DFT results

PBEsol gives F at the Σ19 (116)[1-10] symmetric tilt grain boundary in bcc Mo (one solute atom per 0.61 nm²) (remark: only its sign in r2SCAN was checked against measurements) a Rice-Wang change in the work of separation per solute atom (negative if embrittling) (solute at its most stable site on either fracture surface) of -2.58 eV. RPBE predicts that Ta at the Σ5 (310)[001] symmetric tilt grain boundary in fcc Cu (one solute atom per 0.81 nm²) (remark: only its sign in r2SCAN was checked against measurements) has a Rice-Wang change in the work of separation per solute atom (negative if embrittling) (solute left where the cleavage finds it) of 1.76 eV. PBEsol predicts that the W-doped (20-21)[1-210] symmetric tilt GB in hcp Ru (one solute atom per 0.72 nm²) (remark: only its sign in r2SCAN was checked against measurements) has a Rice-Wang change in the work of separation per solute atom (negative if embrittling) (solute at its most stable site on either fracture surface) of -0.15 eV.